Computed values

Al on Ga's site with added F near the interface of amorphous SiO2 on amorphous InGaZnO4 (model 2), 6.4 Å into the amorphous InGaZnO4 from interface 1; hybrid DFT (HSE06) (remark: one site in one model; includes a wider rearrangement of the stack; its depth differs with its charge; not checked against measurements); detachment energy of fluorine as a free atom when the Fermi level lies at midgap of amorphous InGaZnO4: 2.24 eV
N vacancy with added F near the interface of SiO2 on the polar faces of GaN, in the GaN, 1.3 Å away from interface 1 with SiO2, gallium face (0001); HISS (remark: one site in one model; the defect moves or rebonds away from this site; its depth differs with its charge; not checked against measurements); fluorine binding energy (positive when bound, relative to the free atom) for a charge-conserving reaction at q = +1: 4.09 eV
Ge dangling bond (backed by three O) with added F near the interface of nitrided GeO2 on Ge(001), 5.1 Å into the a-GeO2 from interface 1; hybrid DFT (HSE06) (remark: one site in one model; the defect moves or rebonds away from this site; the site was built around H, so may be tight; a lower structure may be missing; not checked against measurements); F detachment energy to a free atom (electron chemical potential at the Ge valence band top, positive if bound): 4.89 eV; binding energy relative to an isolated F atom with the Fermi level at Ge midgap (positive = bound): 5.22 eV
missing O atom with F added, near the boundary of amorphous HfO2 on amorphous In2O3, 0.6 Å into the a-In2O3 from interface 1; DFT (r2SCAN) (remark: one site in one model; not checked against measurements); fluorine binding energy (positive when bound, relative to the free atom) for a charge-conserving reaction at q = +1: 5.61 eV
•C≡Si3 center with F added close to the SiO2/4H-SiC{0001} interface of model 3, 0.9 Å deep in 4H-SiC, interface 2, C-face (000-1) 4H-SiC/SiO2; HISS (remark: one site in one model; the site was built around H, so may be tight; a lower structure may be missing; not checked against measurements); fluorine binding energy (positive when bound, relative to the free atom) for a charge-conserving reaction at q = 0: 3.82 eV; binding energy with respect to free atomic fluorine (positive when bound) for E_F at the valence band edge of 4H-SiC: 3.82 eV; E_b vs. free F atom (E_F = E_v + E_g/2 in 4H-SiC, > 0 if bound): 3.82 eV
As dangling bond (backed by one As, one Ga and one In) with added F near the interface of Al2O3 on As-terminated In0.5Ga0.5As(001), interface 2: In0.5Ga0.5As(001)/Al2O3, lower In0.5Ga0.5As face, As termination, 1.3 Å into In0.5Ga0.5As; hybrid DFT (HSE06) (remark: one site in one model; the site was built around H, so may be tight; a lower structure may be missing; the passivant doesn't stay bonded at the defect; the defect moves or rebonds away from this site; not checked against measurements); fluorine binding energy (positive when bound, relative to the free atom) for a charge-conserving reaction at q = -1: 4.00 eV; E_bind(F) (relative to the isolated atom, ε_F at the VBM of In0.5Ga0.5As, positive if exothermic): 4.00 eV; energy cost of removing the bound F as a free atom with E_F at mid-gap of In0.5Ga0.5As: 4.00 eV; energy cost of removing the bound F as a free atom with E_F at the conduction band edge of In0.5Ga0.5As: 4.25 eV
Si dangling bond (backed by two Si and one O) with added F near the interface of SiO2 on Si(001) (model 3), 0.8 Å from interface 2 on the Si side; hybrid DFT (HSE06) (remark: one site in one model; the site was built around H, so may be tight; a lower structure may be missing; not checked against measurements); fluorine binding energy (positive when bound, relative to the free atom) for a charge-conserving reaction at q = 0: 5.63 eV; F detachment energy to a free atom (electron chemical potential at the Si valence band top, positive if bound): 5.08 eV; binding energy relative to an isolated F atom with the Fermi level at Si midgap (positive = bound): 5.63 eV; binding energy E_b with respect to a free F atom (E_F at the Si CBM, E_b > 0 if bound): 5.63 eV
a Si dangling bond (backed by three Si) with added F near the interface of HfO2 on Si(001), 0.6 Å into the Si from interface 1, the upper (001) face of Si against HfO2; DFT (r2SCAN) (remark: one site in one model; the site was built around H, so may be tight; a lower structure may be missing; not checked against measurements); fluorine binding energy (positive when bound, relative to the free atom) for a charge-conserving reaction at q = 0: 5.46 eV; F detachment energy to a free atom (electron chemical potential at the Si valence band top, positive if bound): 5.46 eV; binding energy relative to an isolated F atom with the Fermi level at Si midgap (positive = bound): 5.46 eV; binding energy E_b with respect to a free F atom (E_F at the Si CBM, E_b > 0 if bound): 5.33 eV
missing O atom with F added, near the boundary of amorphous HfO2 on amorphous In3GaZn2O8, 0.5 Å into the a-In3GaZn2O8 from interface 1; hybrid DFT (HSE06) (remark: one site in one model; not checked against measurements); fluorine binding energy (positive when bound, relative to the free atom) for a charge-conserving reaction at q = +1: 6.18 eV; binding energy with respect to atomic F (positive = exothermic binding) at E_F = E_C of amorphous In3GaZn2O8: 5.07 eV
regular Si-Si bond with added F near the interface of Si4O5N2 on Si(001), 1.0 Å from interface 1 on the Si side; DFT (r2SCAN) (remark: one site in one model; the defect moves or rebonds away from this site; not checked against measurements); fluorine binding energy (positive when bound, relative to the free atom) for a charge-conserving reaction at q = 0: 4.18 eV; binding energy E_b with respect to a free F atom (E_F at the Si CBM, E_b > 0 if bound): 4.18 eV
missing O atom with F added, near the boundary of amorphous Al2O3 on amorphous InGaZn4O7, 2.2 Å into the a-InGaZn4O7 from interface 1; HISS (remark: one site in one model; a lower structure may be missing; not checked against measurements); binding energy of F relative to a free F atom (positive if bound), Fermi level at the VBM of amorphous InGaZn4O7: 3.49 eV; detachment energy of fluorine as a free atom when the Fermi level lies at midgap of amorphous InGaZn4O7: 5.18 eV
missing O atom with F added, near the boundary of amorphous Al2O3 on amorphous InGaZnO4, 0.7 Å into the a-InGaZnO4 from interface 2; DFT (r2SCAN) (remark: one site in one model; not checked against measurements); fluorine binding energy (positive when bound, relative to the free atom) for a charge-conserving reaction at q = +1: 7.65 eV
missing O atom with F added, near the boundary of amorphous HfO2 on amorphous InGaZn4O7, 5.4 Å into the a-HfO2 from interface 1; hybrid DFT (HSE06) (remark: one site in one model; the defect moves or rebonds away from this site; a lower structure may be missing; not checked against measurements); binding energy of F relative to a free F atom (positive if bound), Fermi level at the VBM of amorphous InGaZn4O7: 1.46 eV; detachment energy of fluorine as a free atom when the Fermi level lies at midgap of amorphous InGaZn4O7: 2.70 eV; binding energy with respect to atomic F (positive = exothermic binding) at E_F = E_C of amorphous InGaZn4O7: 3.93 eV
an O vacancy with added F near the interface of amorphous Al2O3 on bixbyite In2O3(001), 7.3 Å into the bixbyite In2O3 from interface 1; HISS (remark: one site in one model; not checked against measurements); fluorine binding energy (positive when bound, relative to the free atom) for a charge-conserving reaction at q = +1: 6.10 eV; binding energy relative to an isolated F atom (positive when bound) with the Fermi level at the valence band maximum of bixbyite In2O3: 2.75 eV; F binding energy relative to the gas-phase atom (positive when bound, E_F midway between the VBM and CBM of bixbyite In2O3): 4.53 eV; binding energy with respect to free atomic fluorine for a Fermi level at the conduction-band edge of bixbyite-type In2O3 (positive means favourable): 5.94 eV
a Si dangling bond (backed by one Ge, one O and one Si) with added F near the interface of HfO2/SiO2 on Si0.75Ge0.25(001) strained to Si, 0.6 Å into the Si0.75Ge0.25 from interface 1, the upper (001) face of Si0.75Ge0.25 against SiO2; HISS (remark: one site in one model; the site was built around H, so may be tight; a lower structure may be missing; not checked against measurements); fluorine binding energy (positive when bound, relative to the free atom) for a charge-conserving reaction at q = 0: 6.09 eV; E_bind(F) (relative to the isolated atom, ε_F at the VBM of Si0.75Ge0.25, positive if exothermic): 5.74 eV; energy cost of removing the bound F as a free atom with E_F at mid-gap of Si0.75Ge0.25: 6.09 eV; energy cost of removing the bound F as a free atom with E_F at the conduction band edge of Si0.75Ge0.25: 6.09 eV
an O vacancy with added F near the interface of amorphous HfO2 on amorphous InGa3Zn2O8, 0.1 Å into the amorphous HfO2 from interface 2; HISS (remark: one site in one model; the defect moves or rebonds away from this site; a lower structure may be missing; not checked against measurements); binding energy of F relative to a free F atom (positive if bound), Fermi level at the VBM of amorphous InGa3Zn2O8: 0.98 eV; detachment energy of fluorine as a free atom when the Fermi level lies at midgap of amorphous InGa3Zn2O8: 2.88 eV; binding energy with respect to atomic F (positive = exothermic binding) at E_F = E_C of amorphous InGa3Zn2O8: 4.79 eV
complex of F with a Si dangling bond (three Si neighbors) in the vicinity of the Si(001)/Al2O3 interface, 0.6 Å from the bottom Al2O3/Si(001) interface (interface 2), on the Si side; DFT (r2SCAN) (remark: one site in one model; the site was built around H, so may be tight; a lower structure may be missing; not checked against measurements); fluorine binding energy (positive when bound, relative to the free atom) for a charge-conserving reaction at q = 0: 5.90 eV; F detachment energy to a free atom (electron chemical potential at the Si valence band top, positive if bound): 5.90 eV; binding energy relative to an isolated F atom with the Fermi level at Si midgap (positive = bound): 5.90 eV; binding energy E_b with respect to a free F atom (E_F at the Si CBM, E_b > 0 if bound): 5.64 eV
missing O atom with F added, near the boundary of amorphous Al2O3 on amorphous In3GaZn2O8, 1.3 Å into the a-Al2O3 from interface 1; hybrid DFT (HSE06) (remark: one site in one model; not checked against measurements); fluorine binding energy (positive when bound, relative to the free atom) for a charge-conserving reaction at q = +1: 6.88 eV
O vacancy with added F near the interface of Al2O3 on GaN(0001), depth 0.8 Å in a-Al2O3 from interface 1 with the Ga face (0001) of GaN; HISS (remark: one site in one model; not checked against measurements); fluorine binding energy (positive when bound, relative to the free atom) for a charge-conserving reaction at q = +1: 6.74 eV; energy cost of removing the bound F as a free atom with E_F at the conduction band edge of GaN: 4.97 eV
missing O atom with F added, near the boundary of amorphous HfO2 on amorphous InGaZnO4, 1.1 Å into the a-HfO2 from interface 1; DFT (r2SCAN) (remark: one site in one model; a nearby site is lower; a lower state of another sort isn't counted; a lower structure may be missing; includes a wider rearrangement of the stack; not checked against measurements); binding energy of F relative to a free F atom (positive if bound), Fermi level at the VBM of amorphous InGaZnO4: 4.94 eV; detachment energy of fluorine as a free atom when the Fermi level lies at midgap of amorphous InGaZnO4: 5.69 eV; binding energy with respect to atomic F (positive = exothermic binding) at E_F = E_C of amorphous InGaZnO4: 6.45 eV
a Si dangling bond (backed by two Si and one O) with added F near the interface of HfO2/SiO2 on Si(001), 0.6 Å into the Si from interface 1, the upper (001) face of Si against SiO2; DFT (r2SCAN) (remark: one site in one model; the site was built around H, so may be tight; a lower structure may be missing; not checked against measurements); fluorine binding energy (positive when bound, relative to the free atom) for a charge-conserving reaction at q = 0: 6.14 eV; F detachment energy to a free atom (electron chemical potential at the Si valence band top, positive if bound): 6.03 eV; binding energy relative to an isolated F atom with the Fermi level at Si midgap (positive = bound): 6.14 eV; binding energy E_b with respect to a free F atom (E_F at the Si CBM, E_b > 0 if bound): 6.14 eV
an N vacancy with added F near the interface of pseudomorphic Al0.25Ga0.75N on GaN(0001), 1.6 Å into the GaN from interface 1, the Ga face, (0001), of GaN against Al0.25Ga0.75N; HISS (remark: one site in one model; not checked against measurements); fluorine binding energy (positive when bound, relative to the free atom) for a charge-conserving reaction at q = +2: 6.50 eV; fluorine binding energy (positive when bound, relative to the free atom) for a charge-conserving reaction at q = +1: 3.97 eV; fluorine binding energy (positive when bound, relative to the free atom) for a charge-conserving reaction at q = 0: 4.62 eV; E_bind(F) (relative to the isolated atom, ε_F at the VBM of GaN, positive if exothermic): 5.58 eV; energy cost of removing the bound F as a free atom with E_F at mid-gap of GaN: 5.32 eV; energy cost of removing the bound F as a free atom with E_F at the conduction band edge of GaN: 4.22 eV
a Ge dangling bond (backed by two Ge and one O) with added F near the interface of SiO2 on Ge(001), 0.6 Å into the Ge from interface 1; DFT (r2SCAN) (remark: one site in one model; the site was built around H, so may be tight; a lower structure may be missing; not checked against measurements); fluorine binding energy (positive when bound, relative to the free atom) for a charge-conserving reaction at q = 0: 5.05 eV; F detachment energy to a free atom (electron chemical potential at the Ge valence band top, positive if bound): 4.86 eV; binding energy relative to an isolated F atom with the Fermi level at Ge midgap (positive = bound): 4.73 eV; binding energy E_b with respect to a free F atom (E_F at the Ge CBM, E_b > 0 if bound): 4.59 eV
Si dangling bond (backed by two O and one Si) with added F near the interface of SiO2 on Si0.75Ge0.25(110) strained to Si, 1.4 Å into the a-SiO2 from interface 1; DFT (r2SCAN) (remark: one site in one model; the site was built around H, so may be tight; a lower structure may be missing; not checked against measurements); fluorine binding energy (positive when bound, relative to the free atom) for a charge-conserving reaction at q = 0: 6.69 eV; E_bind(F) (relative to the isolated atom, ε_F at the VBM of Si0.75Ge0.25, positive if exothermic): 6.64 eV; energy cost of removing the bound F as a free atom with E_F at mid-gap of Si0.75Ge0.25: 6.69 eV; energy cost of removing the bound F as a free atom with E_F at the conduction band edge of Si0.75Ge0.25: 6.69 eV